First-principles data

HISS+SOC run on LaYZnGa (space group #44) finished: calculated E_gap = 0.0 eV
DFT (r2SCAN) run on Ba2Ag2SeTeCl2 (space group #99) finished: hole conductivity effective mass (directional harmonic mean) = 0.635 m₀